According to RPBE, one adsorbed Pd atom on an Ag(100) substrate (remark: the same calculation in r2SCAN+rVV10 missed its lab check on metal adatoms) has an adsorption energy from the free atom (negative if bound) of -2.407 eV. According to r²SCAN on r²SCAN+rVV10 geometries, Zr-doped 2H-MoS2 (P63/mmc) with 4.17% of Mo sites substituted (7.7×10²⁰ cm⁻³) (ordered uncharged dopants in a bulk layered crystal, r2SCAN+rVV10-optimized lattice of the undoped material, spin-orbit effects ignored) (remark: not checked against measurements; its carriers just fill a band of the ordered array, and might be free in a random alloy) has a calculated change in the band gap on doping (between the host-like band edges) of -0.080 eV.